Calculated properties

* gas-phase protolysis of cyclopentadienylindium(I) with CH₃SH to In(CH₃S) + CpH: CCSD(T)//ωB97X-D3(BJ) (remark: the same calculation in ωB97M-V missed its lab check on activation energies; its basis overbinds saddles with such heavy atoms, so the barrier is probably too low) activation enthalpy at 298 K (from separated reactants, singlet path) 68.9 kJ/mol
* reaction H2* → 2 H* on Al-terminated Al3Ti(110) precovered with 3.6 N(CH3)2 per nm², 1.4 nm² cell: harmonic transition-state theory on optB88-vdW//rev-vdW-DF2 (remark: the same calculation in rev-vdW-DF2 missed its lab check on clean surfaces' barriers; DFT didn't follow the whole path) log10 of the forward rate constant in s⁻¹ (200 °C) 5.1, log10 of the forward rate constant in s⁻¹ (300 °C) 6.1, log10 of the forward rate constant in s⁻¹ (400 °C) 6.8, log10 of the backward rate constant in s⁻¹ (300 °C, per site at unit coverages) 2.5, log10 of the reaction probability per collision from the gas (300 °C, if the layer doesn't block it) -5.6
* α-cristobalite SiO₂(101) surface with 4.9 single silanol groups/nm², reaction O-Zr(NEtMe)3* + H2 → O-ZrH(NEtMe)2* + HNEtMe (co-reactant's ligand exchange; following O-H* + Zr(NEtMe)4 → O-Zr(NEtMe)3* + HNEtMe; the grafted Zr is bonded to one O and one OH of the surface), 1.63 nm² cell: HSE06-D3(BJ)//r2SCAN+rVV10 (remark: r2SCAN+rVV10 missed its lab check on barriers; a barrierless path may exist) activation barrier (from the adsorbed state) 1.01 eV, transition-state energy (relative to the separated reactants) 0.91 eV, reverse barrier (from the adsorbed products) 0.68 eV, overall barrier (largest rise from any state to a later one, desorption included) 1.29 eV
* Co(0001) (clean surface), ordered monolayer of the carboxylic acid C7H5F9O2 (R-COOH → RCOO* + ½ H2, R = 1H,1H,2H,2H-perfluorohexyl): optB88-vdW on rev-vdW-DF2 geometries (remark: not checked against measurements; a small difference, which magnifies errors) reaction energy per added molecule (on going from 2.72 to 3.17 per nm², negative if favourable) -2.5 eV, reaction energy per added molecule (on going from 3.17 to 3.81 per nm², negative if favourable) -1.7 eV
* amorphous In-Ga-Zn oxide (In:Ga:Zn = 5:1:6), O atom (bonded to 1 In and 2 Zn; 2.79 Å from the defect) at an O vacancy (charge +2; the missing O was bonded to 3 In and 1 Ga; nearest metals In at 2.4 Å, In at 2.5 Å, Ga at 2.6 Å, In at 2.8 Å and Zn at 3.4 Å): LAK on r2SCAN geometries (remark: such values missed their lab check; a learned potential made the glass) quadrupole coupling C_Q of ¹⁷O 3.83 MHz
* ordered Hf₀.₅Zr₀.₅O₂ (space group Pc), La–Ta defect pair (La_{Zr}–Ta_{Hf}), polar orthorhombic phase, Hf and Zr in alternate (001) planes, charge +1, spin 1/2, about C1 symmetry, nucleus: La with 8 O at 2.29 to 2.88 Å, part of the defect, 2.32 Å from the atom with the most spin: r2SCAN on HSE06 geometries (remark: a lower, rearranged state exists) net spin on the atom (in its Voronoi cell) 0.033 electrons
* adsorbate-free GaAs(110), reaction PH3(g) → PH2* + H* (dissociative adsorption; PH2 goes to the In atom and H to the As atom) at two bonded surface atoms (bare In and bare As), 1.35 nm² cell: rev-vdW-DF2//r2SCAN+rVV10 (remark: r2SCAN+rVV10 missed its lab check on barriers; the adsorbed state is at another site) activation barrier (from the adsorbed state) 1.47 eV
* indium gallium oxide (amorphous, 1 In per 5 Ga), O atom (bonded to 1 In and 2 Ga; 2.93 Å from the defect) at an O vacancy holding one H (charge +1; as H on metal; the missing O was bonded to 1 In and 2 Ga; nearest metals Ga at 1.9 Å, Ga at 2.1 Å, In at 2.2 Å, Ga at 3.6 Å and Ga at 3.6 Å): LAK on r2SCAN geometries (remark: such values missed their lab check; a learned potential made the glass) quadrupole coupling C_Q of ¹⁷O 4.55 MHz
* surface reaction CH₃N(CH₂)CH₃* → CH₃N(CH₂)CH₂* + H* over θ-CuAl₂(101) (Al/Cu termination): r2SCAN+rVV10//rev-vdW-DF2 (remark: not checked against measurements) reaction energy (each species adsorbed separately) 0.50 eV
* the reaction Al(CH3)3* → Al(CH3)2* + CH3* on Mo(110) precovered with 2.9 (CH3)3CN per nm², 1.75 nm² cell: optB88-vdW//rev-vdW-DF2 (remark: the same calculation in rev-vdW-DF2 missed its lab check on clean surfaces' barriers; any barrier to entering the layer is left out) energy of the transition state relative to the gas-phase reactant -0.48 eV
* Ru(C6H6)(chd) adsorbed on Al/Ru-terminated RuAl(110), chd: 1,3-cyclohexadiene: optB88-vdW//rev-vdW-DF2 (remark: the same calculation in rev-vdW-DF2 missed its lab check) adsorption energy (negative if bound) -1.08 eV, formation energy (against Ru(s), CH4(g) and H2(g)) 12.65 eV
* amorphous phase of In-Ga-Zn-O with 2:1:3 cation stoichiometry, O atom (bonded to 1 Ga and 3 Zn; 3.05 Å from the defect) at an O vacancy holding one H (charge -1; as H on metal; the missing O was bonded to 1 In and 2 Zn; nearest metals Zn at 1.2 Å, In at 1.8 Å, Zn at 2.0 Å, Zn at 3.2 Å and Zn at 3.3 Å): LAK on r2SCAN geometries (remark: such values missed their lab check; a learned potential made the glass; it may ionize in a larger cell; metals trap two of the electrons, and in HSE06 such forms are almost never as stable as charge +1; the sign means little, as η is near 1) quadrupole coupling C_Q of ¹⁷O 2.37 MHz
* bare GaN(10-10), C atom (in CH3; bonded to 3 H, and to Ga of the surface) of reacted Pt(MeCp)Me3 (split into C8H13Pt (on Ga and N) and CH3 (on Ga)), coverage 1.01 per nm²: PBEsol ΔSCF on r2SCAN+rVV10 geometries (remark: its lab check passed, but had no case like this; other products may be lower) core-level C 1s binding energy (from the vacuum level of the adsorbate-free surface, calibrated to one measured line) 288.54 eV
* magnesium aluminum oxide spinel (space group Fd-3m), Zr at the Al position (Zr_{Al}): DD-RSH-CAM (remark: less sure for a partly filled d or f shell; the host's gap may be too wide; this method missed its lab check) transition level above valence band (+1/0) 7.12 eV, transition level below conduction band (+1/0) 2.11 eV, transition level above valence band (0/-1) 8.19 eV, transition level below conduction band (0/-1) 1.05 eV, transition level above valence band (-1/-2) 8.83 eV, transition level below conduction band (-1/-2) 0.40 eV
* zinc-blende ZnS (space group F-43m), Al on Zn's site: DD-RSH-CAM + a hydrogenic model with r2SCAN's band mass (remark: this method missed its lab check) transition level above valence band (+1/0) 4.06 eV, transition level below conduction band (+1/0) 0.04 eV; vs measured: ZnS (zinc blende, F-43m): defect level below the conduction band = 0.18 eV (single crystal, for Al, donor, heavily doped, carrier density vs temperature)
* interstitial H in amorphous In-Ge oxide (In:Ge = 5:1): r2SCAN (remark: a learned potential made the glass; not checked against measurements; in r2SCAN it would probably ionise first at some sites) standard deviation over sites of the lowest single-hop barrier (charge -1, H moves among the metals) 0.27 eV
* aqueous-phase scission of the zirconium–oxygen bond in Zr(OH)₃-OZr(OH)₃ (a molecular model for ZrO₂) by H₃PO₄, 1 further explicit water, etchant at 1 mol/L, a path on which the metal first binds the new group: ωB97M-V/SMD//B3LYP-D4 (remark: this method missed its lab check; the metal has fewer neighbors than in many solids, so may react far more easily than its film; the metal may hold too few waters; ωB97M-V's barriers on metals are below measured ones; forms with a further bridge, which can be much lower, were left out) gas-phase electronic part of the Gibbs energy barrier at 25 °C 84.4 kJ/mol, continuum solvation part of the Gibbs energy barrier at 25 °C -36.0 kJ/mol, zero-point part of the Gibbs energy barrier at 25 °C 1.1 kJ/mol, thermal enthalpy part of the Gibbs energy barrier at 25 °C -7.6 kJ/mol, entropic (-TΔS) part of the Gibbs energy barrier at 25 °C 16.7 kJ/mol
* the third transition state in the aqueous cleavage of the Si-N bond of Si(NH2)(OH)2-N(SiH3)2 (a cluster model of silicon nitride) by H2F3⁻, 3 further explicit waters, etchant at 1 mol/L, associative path; at this point: 2 H transfers: ωB97M-V/SMD//B3LYP-D4 Si-N Wiberg bond order (bond to the leaving group) 0.50, intrinsic atomic orbital charge on the central Si 1.85 e, intrinsic atomic orbital charge on the leaving N -1.22 e
* bare monoclinic-phase HfO₂ (001) substrate, C atom (bonded to 3 H and Si; one of 5 alike) of intact adsorbed SiMe3(NHSiMe3), coverage 0.95 per nm²: r2SCAN+rVV10 (remark: the surface is metastable, as it has a lower form; at best metastable, as a reacted form is lower; a bond of the surface opens) bond length C-H 1.09 Å, bond length C-Si 1.87 Å, height above the adsorbate-free surface's top heavy atom 4.8 Å
* zinc-blende Si₀.₅Ge₀.₅, Fe at the Si position (Fe_{Si}), an ordered alloy, charge 0, spin 2, about C3v symmetry, nucleus: Si with 4 Ge at 2.40 to 2.42 Å, 3.88 Å from the atom with the most spin, mean of 3 alike: r2SCAN on HSE06 geometries (remark: a mean over unlike nuclei or directions; the isotropic part lacks core polarization) isotropic ²⁹Si hyperfine coupling a -3.30 MHz, axial ²⁹Si hyperfine coupling b (A∥ = a + 2b) -0.20 MHz
* amorphous Si3N4 with 4.3 NH2 and 4.3 NH per nm², etch step (*N)2SiF2 + HF(g) → (*N)SiF3 + *NH (HF breaking the Si-N back bond, with a neighbouring group of the surface as the proton's relay; once the site has reacted with 1 HF), at the Si that starts bonded to F at 1.59, F at 1.60, N at 1.72 and N at 1.73 Å, whose 1.73 Å bond breaks, 1.16 nm² cell: r2SCAN+rVV10 (remark: its edge-sharing tetrahedra may be unusually reactive; one patch of a glass that a learned potential made; one site of one small amorphous model; the surface is metastable, as it has a lower form) zero-point correction to the reaction energy (from the separated reactants to the product) 0.12 eV
* amorphous InGaZnO₄ with a surface OH density of 6.9 nm⁻², band of the O-H stretch of OH bonded to Ga (one mode per cell) at the reacting site after the step O-H* + AlMe3 → O-AlMe2* + CH4, 1.2 nm² cell: rev-vdW-DF2 (remark: such values missed their lab check in r2SCAN+rVV10; one small patch, and a learned potential made the glass; the product may have lower forms) harmonic wavenumber 3671 cm-1
* monoclinic P21/c Hf₀.₅Zr₀.₅O₂ with 3.12% cation-site Sr doping and 1.56% of O sites vacant for charge compensation, clamped to the polar phase's (001) plane at 0% biaxial strain, in its own lowest orientation, one quasi-random Zr16Hf15SrO63 cell: LDA (remark: not checked against measurements) energy relative to the polar Pca21 film -24.9 meV per formula unit
* ordered Mg₀.₂₅Zn₀.₇₅Se (space group P-43m), Er at the Mg position (Er_{Mg}), an ordered alloy: DD-RSH-CAM + a hydrogenic model with r2SCAN's band mass (remark: this method missed its lab check; 4f levels left out) transition level above valence band (+1/0) 3.34 eV, transition level below conduction band (+1/0) 0.03 eV